Computed values

With GGA-PBE, we obtain for scandium trifluoride (space group R-3c, rhombohedral) a formation energy of -3.97 eV/atom. Measurements on ScF3 (Pm-3m) find a formation enthalpy of -1629.2 kJ/mol (298 K).
With PBE+D3, we obtain for vacancy-ordered double perovskite cesium tin(IV) bromide (space group Fm-3m, cubic) (remark: doubtful: it includes the strain energy of another functional's geometry) a formation energy of -1.53 eV/atom.